DFT results

Within GGA-PBE, CdSe (Fm-3m) is found to have a Poisson's ratio (Hill average) of 0.305, a longitudinal speed of sound in a polycrystal of 3.799 km/s, a transverse speed of sound in a polycrystal of 2.014 km/s and an elastic Debye temperature of 233.8 K. In the lab, CdSe (P63mc) shows a Poisson's ratio of 0.37, a longitudinal speed of sound of 3.63 km/s, a transverse speed of sound of 1.54 km/s (single crystal, 300 K, piezoelectrically active shear mode) and a Debye temperature of 181 K.

Within GGA-PBEsol, cubic perovskite SrTiO<sub>3</sub> is found to have a Poisson's ratio (Hill average) of 0.239, a longitudinal speed of sound in a polycrystal of 8.148 km/s, a transverse speed of sound in a polycrystal of 4.774 km/s and an elastic Debye temperature of 692.3 K. As measured, it has a Poisson's ratio of 0.237, a longitudinal speed of sound of 8.03 km/s (perovskite structure, polycrystal), a transverse speed of sound of 4.77 km/s (perovskite, isotropic aggregate value) and a Debye temperature of 689.6 K (perovskite, 298 K, from elastic constants, from room-temperature elastic constants).

CsBr (Pm-3m) (on the lattice of TlBr) was studied in GGA-PBEsol, where its Poisson's ratio (Hill average) equals 0.303, its longitudinal speed of sound in a polycrystal equals 3.708 km/s, its transverse speed of sound in a polycrystal equals 1.972 km/s and its elastic Debye temperature equals 211.5 K. As measured, unstrained CsBr (CsCl structure, Pm-3m) has a transverse speed of sound of 1.393 km/s (polycrystal, derived from elastic constants and density, VRH average). As measured, unstrained CsBr (CsCl type, Pm-3m) has a longitudinal speed of sound of 2.478 km/s (single crystal, 298 K, Hill average of single-crystal constants, ultrasonic pulse) and a Debye temperature of 136.7 K (single crystal, 298 K, from elastic constants, Hill average of single-crystal constants, ultrasonic pulse). As measured, unstrained CsBr (cubic, Pm-3m) has a Poisson's ratio of 0.26 (293 K, polycrystalline average calculated from single-crystal elastic data).

Within GGA-PBE, RbHgBr<sub>3</sub> (Pm-3m) is found to have a Poisson's ratio (Hill average) of 0.347, a longitudinal speed of sound in a polycrystal of 2.660 km/s, a transverse speed of sound in a polycrystal of 1.289 km/s and an elastic Debye temperature of 130.5 K.